Within r2SCAN+rVV10, BiGdNa2Te4 (space group Cccm, no. 66) is found to have a ρ of 6.06 g cm⁻³ and an E_coh of 3.46 eV per atom.
AuCdGd (space group P-62m, no. 189) was studied in r2SCAN meta-GGA, where its magnetic moment per atom equals 2.51 μB/atom.
Pd8Rb3Tl4 (space group R-3m, no. 166) (spin polarization neglected) was studied in r2SCAN meta-GGA, where its ρ equals 6.75 g cm⁻³, its E_coh equals 2.97 eV per atom and its total DOS at the Fermi energy equals 0.40 per eV per atom.
Within HSE06 hybrid DFT, CdCl3K (space group R-3, no. 148) is found to have a theoretical min. direct gap of 5.37 eV.
Within GGA-PBE, CuMnO3 (space group P-1, no. 2) is found to have an E_f of -1.21 eV per atom.
Within harmonic phonons (r2SCAN+U, with PBEsol+U's Born charges), CoNiO6Pt2 (space group Cmmm, no. 65) is found to have a r2SCAN+U frequency of the lowest zone-center optical mode (imaginary reported as negative) of 94 cm^-1, a highest Γ-point phonon frequency without LO-TO splitting (r2SCAN+U) of 740 cm^-1, a lowest vibrational frequency among modes that double the unit cell (r2SCAN with Hubbard U, negative for an unstable mode) of 57 cm^-1, an imaginary soft-mode frequency from r2SCAN with a Hubbard U correction (most negative value, 0 if none) of 0 cm^-1, a maximum phonon frequency (r2SCAN+U) of 755 cm^-1 and a ⟨ωph⟩ (r2SCAN+U) of 409 cm^-1.
Within r2SCAN meta-GGA, Cl3CuNi (space group R-3c, no. 167) is found to have a highest magnetic moment on any atom of 1.51 Bohr magnetons, a magnetization of 0.00 T and a ferromagnetic stabilization energy relative to the lowest competing magnetic order of -77 meV per magnetic atom.
Be3CrSc2 (space group R-3m, no. 166) was studied in r2SCAN meta-GGA, where its highest magnetic moment on any atom equals 2.80 Bohr magnetons, its magnetization equals 0.00 T, its magnitude of the spin polarisation P at the Fermi energy equals 0.0 % and its ferromagnetic stabilization energy relative to the lowest competing magnetic order equals -181 meV per magnetic atom.
AuCoPb2Th2 (space group I-42d, no. 122) was studied in r2SCAN meta-GGA, where its E_f equals -0.49 eV per atom.
Within r2SCAN meta-GGA, Bi2Pt3S2 (space group I2_13, no. 199) is found to have a ρ of 11.56 g cm⁻³, an energy relative to the most stable decomposition products of 50 meV/atom, an E_coh of 4.31 eV per atom and a total DOS at the Fermi energy of 0.19 per eV per atom.
CuGdI5Na (space group P-1, no. 2) was studied in r2SCAN meta-GGA, where its atomic volume equals 39.1 Å^3/atom.
KO3Ru (space group Cmcm, no. 63) was studied in r2SCAN meta-GGA, where its atomic volume equals 13.4 Å^3/atom.
Within GGA-PBE, NpOsPt (space group Cm, no. 8) is found to have a ρ of 18.72 g cm⁻³, an energy relative to the most stable decomposition products of 41 meV/atom, an E_coh of 6.65 eV per atom and a total DOS at the Fermi energy of 2.41 per eV per atom.
Within PBE+U, Sr2NiIrO6 (space group C2/m) is found to have a ρ of 6.86 g cm⁻³.
TcP2O7 (space group C2/c) was studied in r2SCAN meta-GGA, where its ρ equals 3.88 g cm⁻³, its energy relative to the most stable decomposition products equals 8 meV/atom and its E_coh equals 5.42 eV per atom.
Within r2SCAN meta-GGA, a (111) slab of Pb3Y (space group Pm-3m, no. 221) is found to have a work function Φ of 3.78 eV.
Within r2SCAN meta-GGA, B3GdIr6 (space group P-6, no. 174) is found to have a highest magnetic moment on any atom of 7.06 Bohr magnetons, a magnetization of 0.61 T, a magnitude of the spin polarisation P at the Fermi energy of 10 % and a ferromagnetic stabilization energy relative to the lowest competing magnetic order of 2 meV per magnetic atom.
Within r2SCAN meta-GGA, Sr2MgMn2Sb2O2 (space group I4/mmm) is found to have an E_f of -1.68 eV per atom.
LiN2 (space group P6_3/mmc, no. 194) was studied in r2SCAN meta-GGA, where its ρ equals 2.06 g cm⁻³, its energy relative to the most stable decomposition products equals -16 meV/atom, its E_coh equals 4.00 eV per atom and its total DOS at the Fermi energy equals 0.35 per eV per atom.
Within r2SCAN meta-GGA, HfNaO4Sc (space group Cmc2_1, no. 36) is found to have a magnetic moment per atom of 0.00 μB/atom.
Within r2SCAN meta-GGA, LaScSe3 (space group Pnma, no. 62) is found to have an atomic volume of 24.7 Å^3/atom.
AgCsTe (space group Cmcm, no. 63) was studied in r2SCAN meta-GGA, where its ρ equals 4.74 g cm⁻³, its energy relative to the most stable decomposition products equals 57 meV/atom and its E_coh equals 2.67 eV per atom.
Within r2SCAN meta-GGA, Gd2LiN2 (space group P4/nmm, no. 129) is found to have a magnetic moment per atom of 0.00 μB/atom.
O3TlU (space group Fd-3m, no. 227) was studied in r2SCAN meta-GGA, where its atomic volume equals 18.4 Å^3/atom.